## NiSi2 [Fm-3m], randomly placed Ge atoms on Si sites, 12.1 per 100 lattice sites, or 18% of the Si sites, atoms at rest, averaged over directions
PBEsol + Kubo-Greenwood results
remark: not checked against measurements; the extrapolation to zero broadening is over 20% unsure
residual resistivity ρ0: 10.1 μΩ-cm
residual electrical resistivity normalized by defect concentration: 0.84 μΩ cm per % of sites